Calculated properties

| Compound | Case | Method | Remark | E_B(Zr 3d5/2) (adsorbate-free surface E_vac = 0, calibrated to one experimental line) [eV] |
|---|---|---|---|---|
| hydroxylated m-ZrO2(-111) at a bridging OH coverage of 4.5 nm⁻² | surface Zr atom (bonded to 6 O, and to O of the adsorbate; 1.8 Å below the adsorbate-free surface's top heavy atom) beside the adsorbed product of the step O-Zr(C5H5)(NMe2)2* + O3 → O-Zr(C5H5)(NMe2)(NMeCH2-OOOH)* (earlier: ZrCp(NMe2)3 binds at O-H and loses NMe2 as HNMe2), surface coverage 0.75 nm⁻² | PBEsol ΔSCF on r2SCAN+rVV10 geometries | its lab check passed, but had no case like this; its calibration, in a metal, may not carry over; the product may have lower forms; less sure for a transition metal in a compound | 186.00 |